First-principles data

amorphous gallium-zinc oxide (2:1 Ga:Zn), Zn atom (bonded to 5 O; to 4 O without the defect; 3.95 Å from the defect) at an O vacancy (charge 0; the missing O was bonded to 2 Ga and 2 Zn; nearest metals Ga at 1.6 Å, Ga at 1.8 Å, Zn at 2.5 Å, Zn at 2.6 Å and Zn at 2.8 Å)
functional: r²SCAN
remark: not checked against measurements; a learned potential made the glass; with the core hole its sign may differ
initial-state contribution to the Zn 1s binding energy shift from the average over Zn atoms in the defect-free film: -0.88 eV
initial-state Zn 1s core-level binding energy shift relative to the same atom in the defect-free structure: -0.41 eV

Ni on a Cu site at the Σ5 (310)[001] symmetric tilt grain boundary of θ-phase CuAl2, one impurity atom per 0.91 nm²
functional: r²SCAN
remark: not checked against measurements
solute segregation energy to the energetically preferred site from a substitutional site in bulk CuAl2 (negative if bound): -0.05 eV

bixbyite Sc2O3, nitrogen–vacancy defect pair (N_O–v_Sc), charge -3, C1 symmetry, local vibrational mode: the only one found about its light atoms, mainly a stretch of Sc-N
functional: r²SCAN
remark: the defect has a further local mode, which wasn't calculated; may lie within the host's longitudinal optical band
mode kinetic energy fraction on the defect N: 0.30
squared amplitude of the normalized mass-weighted eigenvector on a nearby O atom (larger value of 2 such atoms): 0.07
normalised kinetic energy distribution (KED) weight of the O atom contributing less to the mode out of 2 nearby: 0.07
fractional contribution to the mode kinetic energy from a Sc neighbour 2.06 Å away from the N of the defect: 0.04
angle between ⟨111⟩ and the displacement of the defect N atom: 25 deg

gaseous GeH2ClSiHCl2
functional: ωB97X-D3(BJ)
dipole moment: 1.46 D

reaction MoOF4(g) + 5/3 CH3CH(CH3)OH(g) → Mo(s) + 3/2 CH3C(CH3)O(g) + 1/2 CO2(g) + 1/6 H2O(g) + 4 HF(g)
functional: rev-vdW-DF2
remark: this method missed its lab check, putting depositions too far uphill
electronic energy of reaction: 2.99 eV
Gibbs free energy change at 200 °C for gaseous reactants and products each at 1 bar: 0.37 eV
Gibbs free energy change at 300 °C for gaseous reactants and products each at 1 bar: -0.14 eV
Gibbs free energy change at 400 °C for gaseous reactants and products each at 1 bar: -0.64 eV

α-Al2O3 (R-3c), Pt on Al's site, charge +2, spin 1/2, about C1 symmetry, nucleus: Pt with 6 O at 1.90 to 1.98 Å, part of the defect and with the most spin
functional: PBEsol on HSE06 geometries
remark: transition-metal guests' couplings missed their lab check; much of the isotropic part may be the PAW potential's error; the orbital term is left out, and may be large
isotropic hfcc for ¹⁹⁵Pt: -452 MHz

free-standing Hf0.5Zr0.5O2 slab (parent phase: polar orthorhombic Pca21, orientation: (100), cation layers: 6), polar axis c, Hf and Zr in alternate planes, 1×2 cell, bare, doped with 1 La for Hf and 1 F for O per 51 Å² cell, dopants in the second cation layer at the face with the lower vacuum level before doping
functional: r²SCAN on r²SCAN+rVV10 geometries
remark: not checked against measurements
La incorporation energy from hexagonal La2O3 and HF with monoclinic HfO2 and H2O formed: -0.662 eV per La
doping-induced change in the work function difference between faces (initially higher vacuum-level face minus initially lower): -0.60 eV

In-Ga-Zn oxide (amorphous, 2:3:1 metal atomic ratio), O atom (bonded to 2 In and 1 Ga at 1.81 to 2.24 Å), quenched structure 8, no defects
functional: HSE06 on r²SCAN geometries
remark: such values missed their lab check; a learned potential made the glass
¹⁷O quadrupolar coupling constant C_Q: 5.48 MHz

vitreous Ga2O3, reaction Ga-O + HF → Ga-F + H-O of one molecule with one Ga-O bond, single typical site: bond length 1.84 Å, Ga under attack with 5 O neighbors, departing O with 3 Ga neighbors and angles to the bond of 99° and 129°
functional: r²SCAN+rVV10
remark: a learned potential made the glass; other bonds change too
ΔZPE of the pre-reaction complex (vs. free molecule + bare glass): 0.06 eV

Rh substituting for one Si atom at a depth of 3.4 Å in Si/Ti-terminated TiSi(210), axes b < c < a
functional: BEEF-vdW on rescaled rev-vdW-DF2 geometries
remark: the same calculation in rev-vdW-DF2 missed its lab check on pure metals
formation energy of substitutional Rh on the Si site (referenced to the elemental solids): 0.98 eV
segregation energy ΔE_seg referenced to a like site 5.0 Å beneath the surface (negative values favour this site): -0.07 eV

4H-SiC (P63mc), B on C's site next to interstitial F, 4H polytype, charge +2, Cs symmetry, local vibrational mode: the 2nd highest of 2, an asymmetric Si-B-Si stretch
functional: r²SCAN
mode kinetic energy fraction on the defect B: 0.75
mode KE fraction on one Si at 1.90 Å from defect B (higher of 2 values): 0.11
lesser of the fractional contributions to the mode kinetic energy from the 2 Si neighbours 1.90 Å away from the B of the defect: 0.10
tilt of the defect B atom's oscillation direction away from the c-axis: 89 deg

AlN, carbon–vacancy defect pair (C_N–v_Al), N↑ − N↓ equivalent to 0 μB at q = 0 and 1 μB at q = -1, higher-lying local minimum at q = -1
functional: HISS
remark: it has rearranged away from the named sites; one charge is never the lowest (negative U); the same atoms are lower as another defect; this method missed its lab check
acceptor level (0/−1) above E_v: 4.54 eV
acceptor level (0/−1) below E_c: 2.08 eV

the reaction Si3H8* → SiH3SiHSiH3* + H* on Ru/Si-terminated CsCl-type RuSi(110) precovered with 12.3 O per nm², 0.97 nm² cell
functional: harmonic transition-state theory on optB88-vdW//rev-vdW-DF2
remark: the same calculation in rev-vdW-DF2 missed its lab check on clean surfaces' barriers; the surface itself rearranges; an adsorbed state may be short-lived; the layer rearranges into a lower form than its reference; the layer has a lower arrangement that the search missed; the barrier may be too high, as the path starts above the reactants' lowest state; counts from the reactant's rearranged layer; the top may be too high, as its layer is in a higher form than the reactant's; the search may have missed a lower arrangement of the layer; may include a further rebuilding of the surface; a lower path, on which other bonds change too, may exist
log10 of the reverse rate constant in s⁻¹ at 300 °C, per site at unit coverages: 4.7

zinc-blende Si0.5Ge0.5, boron–vacancy defect pair (B_Ge–v_Ge), ordered alloy, total magnetic moment 1 μB for q = 0 and 0 μB for q = -1
functional: HSE
remark: the same atoms are lower as another defect; the spin is unsure
acceptor level (0/−1) above E_v: 0.40 eV
acceptor level (0/−1) below E_c: 0.69 eV

hydroxylated (0001) slab of wurtzite ZnO (bridging OH: 5.6 nm⁻²), surface Zn atom (bonded to 4 O, and to F of the adsorbate; 1.1 Å below the adsorbate-free surface's top heavy atom) beside reacted ClF3 (split into ClF2 (on O and Zn) and F (on Zn)), adsorbed at an areal density of 0.92/nm²
functional: PBEsol ΔSCF on r²SCAN+rVV10 geometries
remark: its lab check passed, but had no case like this; the slab has an unscreened polarization field; the slab's own field lowers the top's lines by roughly 0.2 eV against the substrate's; its calibration, in a metal, may not carry over; other products may be lower
Zn 2p3/2 binding energy (referenced to the vacuum level of the adsorbate-free surface, calibrated to one measured line): 1024.24 eV

P63mc 4H-SiC with 0.781% substitution of C by In (3.8×10²⁰ cm⁻³), neutral dopant in a periodic supercell, hexagonal site with 4 Si neighbors, undoped r2SCAN lattice parameters, 3m site symmetry, without SOC
functional: LAK on r²SCAN geometries
remark: not checked against measurements; another form is close in energy, and other methods may prefer it
calculated majority-spin in-gap impurity band centroid above the valence band edge: 1.25 eV
calculated bottom of the majority-spin impurity band in the band gap, measured from the valence band maximum: 1.10 eV
calculated upper edge of the majority-spin impurity band in the gap, measured from the valence band maximum: 1.52 eV
fractional occupancy f of the majority-spin impurity band within the gap: 100 %
percentage indium character of the dopant-induced in-gap band in the majority spin channel: 32 %
degree of localisation of the majority-spin in-gap impurity band on the atoms neighbouring In: 26 %